{"formula": "Ag2NiPO4", "sg": "Pmn21", "xc": "r²SCAN+U", "Fermi-level density of states [per eV per atom]": 0.093}
{"formula": "ScMg2Au", "sg": "F-43m", "xc": "DFT (r2SCAN)", "Fermi-level density of states [per eV per atom]": 0.42}
{"formula": "FeAlSi", "sg": "I4mm", "xc": "DFT (r2SCAN)", "Fermi-level density of states [per eV per atom]": 0.18}
{"formula": "Cu2Ag3Au4", "sg": "C2/m", "xc": "DFT (r2SCAN)", "Fermi-level density of states [per eV per atom]": 0.26}
{"formula": "Mg3AgZn", "sg": "Cmcm", "xc": "DFT (r2SCAN)", "Fermi-level density of states [per eV per atom]": 0.30}
{"formula": "Y6PtAs2S3", "sg": "C2/m", "xc": "DFT (r2SCAN)", "Fermi-level density of states [per eV per atom]": 0.50}
{"formula": "Mg4RhPd2Au", "sg": "R-3m", "xc": "DFT (r2SCAN)", "Fermi-level density of states [per eV per atom]": 0.42}
{"formula": "Ta2V3Ge", "sg": "P63/mmc", "xc": "DFT (r2SCAN)", "Fermi-level density of states [per eV per atom]": 1.14}
{"formula": "ScFeGe", "sg": "P4/nmm", "xc": "DFT (r2SCAN)", "Fermi-level density of states [per eV per atom]": 0.53}
{"formula": "V5Mo", "sg": "C2/m", "xc": "DFT (r2SCAN)", "Fermi-level density of states [per eV per atom]": 1.11}
{"formula": "ScCoRhIn", "sg": "F-43m", "xc": "DFT (r2SCAN)", "Fermi-level density of states [per eV per atom]": 0.33}
{"formula": "Ca5Al5Bi", "sg": "P-6m2", "xc": "DFT (r2SCAN)", "Fermi-level density of states [per eV per atom]": 0.13}
{"formula": "Sc4PtZnGa2", "sg": "R-3m", "xc": "DFT (r2SCAN)", "Fermi-level density of states [per eV per atom]": 0.42}
{"formula": "YFeRhSi2", "sg": "I-4m2", "xc": "DFT (r2SCAN)", "Fermi-level density of states [per eV per atom]": 0.44}
{"formula": "Mg2Pd9As", "sg": "P4/mmm", "xc": "DFT (r2SCAN)", "Fermi-level density of states [per eV per atom]": 0.78}
{"formula": "CuZn", "sg": "C2/m", "xc": "DFT (r2SCAN)", "Fermi-level density of states [per eV per atom]": 0.25}
{"formula": "IrHgIn3", "sg": "Pm-3m", "xc": "DFT (r2SCAN)", "Fermi-level density of states [per eV per atom]": 0.24}
{"formula": "LiSr2AlSi2", "sg": "Ibam", "xc": "DFT (r2SCAN)", "Fermi-level density of states [per eV per atom]": 0.045}
{"formula": "LaIn2Sn", "sg": "P4/mmm", "xc": "DFT (r2SCAN)", "Fermi-level density of states [per eV per atom]": 0.49}
{"formula": "La8InAl2", "sg": "Immm", "xc": "DFT (r2SCAN)", "Fermi-level density of states [per eV per atom]": 1.02}
{"formula": "IrIn6Ge2", "sg": "P-62m", "xc": "DFT (r2SCAN)", "Fermi-level density of states [per eV per atom]": 0.29}
{"formula": "YMg5In6", "sg": "Immm", "xc": "DFT (r2SCAN)", "Fermi-level density of states [per eV per atom]": 0.39}
{"formula": "MgMoRh6", "sg": "P4/mmm", "xc": "DFT (r2SCAN)", "Fermi-level density of states [per eV per atom]": 0.81}
{"formula": "Hf4CoGa", "sg": "I422", "xc": "DFT (r2SCAN)", "Fermi-level density of states [per eV per atom]": 0.73}